With anisotropic Eliashberg theory in PBEsol, we obtain for LaGeSi [I4_1md] a superconducting temperature by anisotropic Eliashberg theory of 4.2 K. With anisotropic Eliashberg theory in PBEsol, we obtain for Ni5InP [P4/mmm] a superconducting temperature by anisotropic Eliashberg theory of 0.0 K. Calculations on Ba3Sr [Pm-3m] with anisotropic Eliashberg theory in PBEsol yield a superconducting temperature by anisotropic Eliashberg theory of 0.3 K. Calculations on Pt5SnP [P4/mmm] with anisotropic Eliashberg theory in PBEsol yield a superconducting temperature by anisotropic Eliashberg theory of 0.4 K. Calculations on LaAcTe [I4/mmm] with anisotropic Eliashberg theory in PBEsol yield a superconducting temperature by anisotropic Eliashberg theory of 4.2 K. Calculations on CaZnSi2 [Cmcm] with anisotropic Eliashberg theory in PBEsol yield a superconducting temperature by anisotropic Eliashberg theory of 2.3 K. With anisotropic Eliashberg theory in PBEsol, we obtain for LaN2 [C2/c] a superconducting temperature by anisotropic Eliashberg theory of 0.7 K. Calculations on Nb3ReCo2 [Fmm2] with anisotropic Eliashberg theory in PBEsol yield a superconducting temperature by anisotropic Eliashberg theory of 6.1 K.